We ran scalar-relativistic ωB97M-V on an isolated pair of neutral Kr and Bi atoms (lowest electronic state found, head-on collision, by centre-of-mass energy) (remark: not checked against measurements) and found that its distance of closest approach (at 300 eV) is 0.985 Å, its distance of closest approach (at 1000 eV) is 0.727 Å and its distance of closest approach (at 3000 eV) is 0.526 Å.